Q: What does rev-vdW-DF2 give for orthorhombic Tl2HgSe2 [No. 55] (remark: doubtful: it includes the strain energy of another functional's geometry)?
A: The formation energy is -0.3 eV/atom.

Task: estimate the DFT (r2SCAN) result for orthorhombic Ti3HfCN3 [No. 38].
Answer: formation energy -1.7 eV/atom

Task: estimate the DFT (r2SCAN) result for Ti2Co5Ag3 [P3m1] (remark: doubtful: it includes the strain energy of another functional's geometry).
Answer: formation energy 0.3 eV/atom

Q: What does DFT (PBEsol) give for rhombohedral Ca3Ni8In [No. 160]?
A: The formation energy is -0.2 eV/atom.

Task: estimate the BLYP result for orthorhombic ordered PbS0.2Se0.8 [No. 71].
Answer: formation energy -0.7 eV/atom

Task: estimate the DFT (PBEsol) result for V4AuC2S [P-6m2].
Answer: formation energy -0.7 eV/atom

Q: What does r2SCAN+D3(BJ) give for monoclinic Ti4CN3 [No. 13] (remark: doubtful: it includes the strain energy of another functional's geometry)?
A: The formation energy is -1.8 eV/atom.

Task: estimate the hybrid DFT (HSE06) result for orthorhombic IrNi5Zn6 [No. 65] (remark: doubtful: it includes the strain energy of another functional's geometry).
Answer: formation energy -0.3 eV/atom

Q: What does rMS-RPBEl give for tetragonal lithium metathioborate (LiBS2) [No. 122]?
A: The formation energy is -0.8 eV/atom.

Q: What does DFT (PBEsol) give for Cu2Rh2Al7 [C2/m]?
A: The formation energy is -0.5 eV/atom.

Task: estimate the vdW-DF2 result for monoclinic La6SbBi5 [No. 12] (remark: doubtful: it includes the strain energy of another functional's geometry).
Answer: formation energy -1.0 eV/atom

Q: What does PET-MAD-S 1.6 (machine-learned potential) give for orthorhombic ZrMoN2 [No. 62]?
A: The formation energy is -1.3 eV/atom.

Task: estimate the hybrid DFT (HSE06) result for orthorhombic Co2Rh3NiAl6 [No. 71].
Answer: formation energy -0.9 eV/atom

Q: What does r2SCAN+D3(BJ) give for tetragonal digallium pentatelluride (Ga2Te5) [No. 87]?
A: The formation energy is -0.3 eV/atom.

Q: What does DFT (PBEsol) give for orthorhombic In4Ga4Al4P11N [No. 42]?
A: The formation energy is -0.4 eV/atom.

Task: estimate the DFT (PBEsol) result for HfPdSi [P-62m].
Answer: formation energy -1.0 eV/atom